evGW0@r2SCAN predicts that Al$_5$As$_5$GaP (space group P3m1) has a calculated band gap of 2.19 eV.

DFT (r2SCAN) gives AgAlSn (space group F-43m) a calculated band gap of 0.00 eV.

DD-r2SCANH predicts that AlBaO$_6$SrTa (space group F-43m) has a calculated band gap of 5.94 eV.

r2SCANh predicts that Cu$_3$Sc$_3$Se$_8$Si (space group P-4) (-3.6% biaxial strain in the (001) plane, other dimensions held) has a calculated band gap of 2.15 eV.